{"compound": "(100) 180° domain wall in orthorhombic Pca21 ZrO2", "system": "with the tetragonal pattern reversed and the polar layers in register, at -3% biaxial strain across the polar axis", "method": "DFT (r2SCAN)", "remark": "not checked against measurements", "domain wall formation energy (DWE) [mJ/m²]": 105.8, "energy barrier for rigid translation of the entire wall by one step, O crossing the cation plane [mJ/m²]": 44.7, "polarization jump across the wall, with O passing through the cation plane [μC cm⁻²]": 128.5}